{"formula": "Ge2STe", "sg": "R3m", "case": "+1.5% biaxial strain in the (0001) plane", "xc": "DFT-PBEsol", "ε⊥ (normal to the (0001) plane) [%]": -1.554}
{"formula": "rhombohedral HfTiNi2Si2", "sg": "R3m", "case": "under biaxial strain of -1% in the (0001) plane", "xc": "DFT-HSE06", "ε⊥ (normal to the (0001) plane) [%]": 0.655}
{"formula": "HfSn4Se10", "sg": "P-3m1", "case": "+1% biaxial strain in the (0001) plane", "xc": "r2SCAN+D3(BJ)", "ε⊥ (normal to the (0001) plane) [%]": -0.787}
{"formula": "ScZnGaO4", "sg": "R3m", "case": "+1.2% biaxial strain in the (0001) plane", "xc": "DFT-r2SCAN", "ε⊥ (normal to the (0001) plane) [%]": -1.098}
{"formula": "trigonal GeIn4STe6", "sg": "P-3m1", "case": "under biaxial strain of -1% in the (0001) plane", "xc": "r2SCAN+rVV10", "ε⊥ (normal to the (0001) plane) [%]": 0.985}
{"formula": "rhombohedral Sc2Al3BN6", "sg": "R3", "case": "under biaxial strain of +3% in the (0001) plane", "xc": "DFT-PBEsol", "ε⊥ (normal to the (0001) plane) [%]": -3.723}
{"formula": "trigonal MgMoF6", "sg": "P-31c", "case": "under biaxial strain of -0.8% in the (0001) plane", "xc": "DFT-HSE06", "ε⊥ (normal to the (0001) plane) [%]": 0.311}
{"formula": "rhombohedral Ba3Y4O9", "sg": "R3", "case": "under biaxial strain of -2.4% in the (0001) plane", "xc": "DFT-PBEsol", "ε⊥ (normal to the (0001) plane) [%]": 1.593}
{"formula": "In2Al3AsP4", "sg": "R3m", "case": "+0.8% biaxial strain in the (0001) plane", "xc": "DFT-HSE06", "ε⊥ (normal to the (0001) plane) [%]": -0.422}
{"formula": "hexagonal FeZn2Al6", "sg": "P-62m", "case": "under biaxial strain of -0.5% in the (0001) plane", "xc": "DFT-r2SCAN", "ε⊥ (normal to the (0001) plane) [%]": 0.365}
{"formula": "Pb2In2S3Po2", "sg": "P-3m1", "case": "+1.6% biaxial strain in the (0001) plane", "xc": "r2SCAN+rVV10", "ε⊥ (normal to the (0001) plane) [%]": -1.655}
{"formula": "rhombohedral Hf2TaSe6", "sg": "R-3", "case": "under biaxial strain of -0.8% in the (0001) plane", "xc": "r2SCAN+D3(BJ)", "ε⊥ (normal to the (0001) plane) [%]": 0.336}
{"formula": "trigonal Hg3Zn3SSe5", "sg": "P3m1", "case": "under biaxial strain of +2.4% in the (0001) plane", "xc": "DFT-r2SCAN", "ε⊥ (normal to the (0001) plane) [%]": -1.778}
{"formula": "trigonal YScCu2O4", "sg": "P-3m1", "case": "under biaxial strain of -2.4% in the (0001) plane", "xc": "DFT-r2SCAN", "ε⊥ (normal to the (0001) plane) [%]": 1.444}
{"formula": "trigonal Hf2W7", "sg": "P-3m1", "case": "under biaxial strain of -3% in the (0001) plane", "xc": "DFT-r2SCAN", "ε⊥ (normal to the (0001) plane) [%]": 3.742}
{"formula": "rhombohedral Hg5SSeTe3", "sg": "R3m", "case": "under biaxial strain of +0.8% in the (0001) plane", "xc": "DFT-r2SCAN", "ε⊥ (normal to the (0001) plane) [%]": -0.655}
{"formula": "HfNbPtS6", "sg": "P3m1", "case": "-3% biaxial strain in the (0001) plane", "xc": "r2SCAN+D3(BJ)", "ε⊥ (normal to the (0001) plane) [%]": 2.099}
{"formula": "trigonal SrCaAg2AsP", "sg": "P-3m1", "case": "under biaxial strain of +3% in the (0001) plane", "xc": "DFT-HSE06", "ε⊥ (normal to the (0001) plane) [%]": -2.115}
{"formula": "HfZrSe2Te2", "sg": "P-3m1", "case": "+1% biaxial strain in the (0001) plane", "xc": "r2SCAN+D3(BJ)", "ε⊥ (normal to the (0001) plane) [%]": -0.546}
{"formula": "hexagonal La6CoSn2", "sg": "P-62m", "case": "under biaxial strain of -1.5% in the (0001) plane", "xc": "DFT-r2SCAN", "ε⊥ (normal to the (0001) plane) [%]": 1.687}
{"formula": "rhombohedral In3GaTe2Se2", "sg": "R3m", "case": "under biaxial strain of -1.2% in the (0001) plane", "xc": "HSE06+D3", "ε⊥ (normal to the (0001) plane) [%]": 0.503}
{"formula": "MgCd2Zn4Te7", "sg": "R3m", "case": "+1.5% biaxial strain in the (0001) plane", "xc": "DFT-r2SCAN", "ε⊥ (normal to the (0001) plane) [%]": -0.988}
{"formula": "Ge4Si7C", "sg": "P3m1", "case": "+1.5% biaxial strain in the (0001) plane", "xc": "DFT-r2SCAN", "ε⊥ (normal to the (0001) plane) [%]": -0.541}
{"formula": "rhombohedral Cd5Hg2Te7", "sg": "R3m", "case": "under biaxial strain of +3% in the (0001) plane", "xc": "DFT-r2SCAN", "ε⊥ (normal to the (0001) plane) [%]": -2.338}
{"formula": "Ag9InSn2", "sg": "P-6m2", "case": "+1.5% biaxial strain in the (0001) plane", "xc": "DFT-r2SCAN", "ε⊥ (normal to the (0001) plane) [%]": -1.267}
{"formula": "rhombohedral CsLaSTe", "sg": "R3m", "case": "under biaxial strain of -3.6% in the (0001) plane", "xc": "DFT-HSE06", "ε⊥ (normal to the (0001) plane) [%]": 2.421}
{"formula": "hexagonal LaFCl2", "sg": "P6_3/mmc", "case": "under biaxial strain of +0.8% in the (0001) plane", "xc": "HSE06+D3", "ε⊥ (normal to the (0001) plane) [%]": -0.539}
{"formula": "Si4GeSn3", "sg": "P3m1", "case": "-0.8% biaxial strain in the (0001) plane", "xc": "DFT-r2SCAN", "ε⊥ (normal to the (0001) plane) [%]": 0.307}
{"formula": "trigonal Li2MgNi3H9", "sg": "P-3m1", "case": "under biaxial strain of -3% in the (0001) plane", "xc": "DFT-r2SCAN", "ε⊥ (normal to the (0001) plane) [%]": 2.682}
{"formula": "rhombohedral Zr5Si4", "sg": "R-3m", "case": "under biaxial strain of +0.75% in the (0001) plane", "xc": "DFT-r2SCAN", "ε⊥ (normal to the (0001) plane) [%]": -1.063}
{"formula": "rhombohedral Mg4Rh2PtAu", "sg": "R-3m", "case": "under biaxial strain of -1% in the (0001) plane", "xc": "DFT-r2SCAN", "ε⊥ (normal to the (0001) plane) [%]": 0.591}
{"formula": "D019 Fe3Ga", "case": "under biaxial strain of +3% in the (0001) plane", "xc": "DFT-PBEsol", "ε⊥ (normal to the (0001) plane) [%]": -1.958}